{"compound": "tetragonal Ga8Sn", "space_group": "I4/mmm", "method": "LDA", "D(E) averaged from about 0.2 eV below to about 0.2 eV above EF [states/eV per atom]": 0.373}
{"compound": "MgZnSe2", "space_group": "I-42d", "system": "(110) surface, 4.1 Å film", "method": "PBEsol", "computed min. direct gap [eV]": 2.735}
{"compound": "orthorhombic Cd2OSe", "space_group": "Pnma", "system": "(100) face, 9.0 Å thin film", "method": "PBEsol+D3", "CBM depth below vacuum [eV]": 4.80}
{"compound": "trigonal CuGa3Ge", "space_group": "P3121", "method": "HSE06", "computed band-gap energy [eV]": 0.00}
{"compound": "monoclinic Ni3AgCu2Sn2", "space_group": "Pm", "method": "PBEsol", "cell parameter a [Å]": 4.784, "b [Å]": 4.310, "cell length c [Å]": 5.333, "theoretical density [g/cm³]": 9.794, "mean NN distance [Å]": 2.590, "average distance between Cu and its 12 nearest neighbours [Å]": 2.689}
{"compound": "tetragonal Ba2SnBi2", "space_group": "P4/mbm", "system": "(100) face, 8.4 Å thin film", "method": "LDA", "work function φ [eV]": 2.87}
{"compound": "tetragonal IrGaAl4", "space_group": "I41/amd", "system": "(010) face, 10.5 Å thin film", "method": "OFR2", "D(E) averaged from about 0.2 eV below to about 0.2 eV above EF [states/eV per atom]": 0.387}
{"compound": "monoclinic Al5As2Sb3", "space_group": "Cm", "system": "(010) face, 4.2 Å thin film", "method": "HSE12s", "valence band maximum below the vacuum level [eV]": 5.77}
{"compound": "trigonal Ga2BP3", "space_group": "P3m1", "system": "neutral V_{B} center (site 2 of 2), 48-atom supercell", "method": "LDA", "remark": "doubtful: the moment doesn't fit the electron count, so bands are partly filled on this k-mesh", "net spin magnetisation per cell [Bohr magnetons]": 0.537, "highest spin magnetic moment among all atomic sites [Bohr magnetons]": 0.045}
{"compound": "tetragonal SrMgIn2Al", "space_group": "I-4m2", "system": "Cd_{Mg} center, 1 of 5 replaced", "method": "HSE06", "substitution energy E_sub [eV]": 0.12}
{"compound": "SrRuGe3", "space_group": "I4mm", "system": "Os substituting for Ru, 1 in 5", "method": "r2SCAN+SOC", "substitution energy E_sub [eV]": 0.54}
{"compound": "WCo3", "system": "(100) film, about 8 Å thick ({0001} on the underlying hexagonal axes), with Cu for the outermost Co", "method": "PBEsol", "work function φ [eV]": 5.11}